Computed values

Within r2SCAN, Ca₃PtAl₃Sn₂(101̄0) surface (P6̄2m) (18.8 Å slab) is found to have a mean distance to the nearest neighbour of 2.832 Å, a distance between the film's outermost nuclei of 17.71 Å and a shortest distance between two atoms of 2.644 Å.
Within PBEsol, RuIrCo₃(010) surface (Imm2) (7.1 Å slab) is found to have a mean distance to the nearest neighbour of 2.447 Å, a distance between the film's outermost nuclei of 5.207 Å and a shortest distance between two atoms of 2.431 Å.
CdZn₃Te₄(010) surface (Cm) (4.4 Å slab) was studied in HSE06, where its mean distance to the nearest neighbour equals 2.604 Å, its distance between the film's outermost nuclei equals 2.762 Å and its shortest distance between two atoms equals 2.576 Å.
A sheet of TiHfTaSe6 (Cm) (2 layers) was studied in r2SCAN+D3(BJ), where its mean distance to the nearest neighbour equals 2.581 Å, its height between the outermost atoms equals 9.375 Å and its mean spacing of the layers equals 6.183 Å.
The (010) surface of RbGaP (C2/m) (5.9 Å film) was studied in HSE06, where its mean distance to the nearest neighbour equals 2.626 Å, its distance between the film's outermost nuclei equals 5.224 Å and its shortest distance between two atoms equals 2.263 Å.
Sc₆Ru₅Sn(001) surface (Immm) (13.5 Å slab) was studied in r2SCAN, where its mean distance to the nearest neighbour equals 2.736 Å, its distance between the film's outermost nuclei equals 11.62 Å and its shortest distance between two atoms equals 2.653 Å.
The (110) surface of CrPt5 (P4/mmm) (3.8 Å film) was studied in PBEsol, where its mean distance to the nearest neighbour equals 2.550 Å, its distance between the film's outermost nuclei equals 1.891 Å and its shortest distance between two atoms equals 2.328 Å.
Within r2SCAN, Ti₅In₂Sn(100) surface (I4/mmm) (4.1 Å slab) is found to have a mean distance to the nearest neighbour of 2.822 Å, a distance between the film's outermost nuclei of 2.557 Å and a shortest distance between two atoms of 2.723 Å.
Within r2SCAN, LuPb₂(100) surface (I4/mmm) (5.8 Å slab) is found to have a mean distance to the nearest neighbour of 3.172 Å, a distance between the film's outermost nuclei of 3.608 Å and a shortest distance between two atoms of 3.157 Å.
Within PBEsol, a (010)-oriented film of Sr₂CuGe₂ (~9 Å thick, indexed on the ordered crystal's axes, outermost Sr replaced by Ba) is found to have a mean distance to the nearest neighbour of 2.676 Å, a height between the outermost atoms of 7.537 Å and a distance from a replaced site to the nearest atom of the rest of the film of 3.231 Å.
Within r2SCAN, PdNi₂Zn₃(110) surface (P4/mmm) (5.9 Å slab) is found to have a mean distance to the nearest neighbour of 2.462 Å, a distance between the film's outermost nuclei of 4.098 Å and a shortest distance between two atoms of 2.355 Å.
Within r2SCAN, the (010) surface of Sc7Rh2Se2 (Imm2) (14.0 Å film) is found to have a mean distance to the nearest neighbour of 2.645 Å, a distance between the film's outermost nuclei of 12.44 Å and a shortest distance between two atoms of 2.512 Å.
lead monosulfide(112̄0) surface (P6₃/mmc) (6.1 Å slab) was studied in r2SCAN, where its mean distance to the nearest neighbour equals 2.883 Å, its distance between the film's outermost nuclei equals 3.827 Å and its shortest distance between two atoms equals 2.863 Å.
A sheet of TaNi2Te3 (P21/m) (2 layers) was studied in r2SCAN+D3(BJ), where its mean distance to the nearest neighbour equals 2.532 Å, its height between the outermost atoms equals 10.81 Å and its mean spacing of the layers equals 6.940 Å.
An isolated sheet of ScTeI (Pmmn) (3 layers thick) was studied in HSE06+D3, where its mean distance to the nearest neighbour equals 2.894 Å, its height between the outermost atoms equals 24.00 Å and its mean spacing of the layers equals 8.819 Å.
Within r2SCAN, Y₂SbTe(110) surface (P4/mmm) (12.2 Å slab) is found to have a mean distance to the nearest neighbour of 3.018 Å, a distance between the film's outermost nuclei of 9.621 Å and a shortest distance between two atoms of 2.940 Å.
Within r2SCAN, SrRh₂As₂(001) surface (P2₁/c) (4.2 Å slab) is found to have a mean distance to the nearest neighbour of 2.538 Å, a distance between the film's outermost nuclei of 3.228 Å and a shortest distance between two atoms of 2.346 Å.
Within PBEsol, a (110)-oriented film of MnFe₂PdNi₂ (~7 Å thick, indexed on the ordered crystal's axes, outermost Mn replaced by Co) is found to have a mean distance to the nearest neighbour of 2.410 Å, a height between the outermost atoms of 5.782 Å and a distance from a replaced site to the nearest atom of the rest of the film of 2.411 Å.
Sc₃CuO(110) surface (Cmcm) (12.5 Å slab) was studied in r2SCAN, where its mean distance to the nearest neighbour equals 2.284 Å, its distance between the film's outermost nuclei equals 11.40 Å and its shortest distance between two atoms equals 2.095 Å.
Within HSE06, CsRbSb₂S₄(100) surface (C2) (11.8 Å slab) is found to have a mean distance to the nearest neighbour of 2.635 Å, a distance between the film's outermost nuclei of 10.89 Å and a shortest distance between two atoms of 2.395 Å.
The (100) surface of SrCuMnGe2 (I-4m2) (6.3 Å film) was studied in PBEsol, where its mean distance to the nearest neighbour equals 2.547 Å, its distance between the film's outermost nuclei equals 4.395 Å and its shortest distance between two atoms equals 2.345 Å.
Within r2SCAN, Mg₃Ag₃Zn₂(100) surface (Immm) (6.7 Å slab) is found to have a mean distance to the nearest neighbour of 2.680 Å, a distance between the film's outermost nuclei of 6.194 Å and a shortest distance between two atoms of 2.603 Å.
Within r2SCAN, In₂PSb(010) surface (P2₁/m) (11.0 Å slab) is found to have a mean distance to the nearest neighbour of 2.773 Å, a distance between the film's outermost nuclei of 8.901 Å and a shortest distance between two atoms of 2.617 Å.
The (001) surface of BiInO3 (Pnma) (5.6 Å film) was studied in HSE06, where its mean distance to the nearest neighbour equals 2.088 Å, its distance between the film's outermost nuclei equals 4.433 Å and its shortest distance between two atoms equals 2.049 Å.